DFT results

Task: estimate the RPBE at r²SCAN's lattice result for a vacancy of P next to interstitial H in zinc-blende InP in F-43m (charge +2, C3v symmetry).
Answer: bond length r(H–In) at the defect centre (64-site cell, one-point Brillouin-zone sampling) 1.850 Å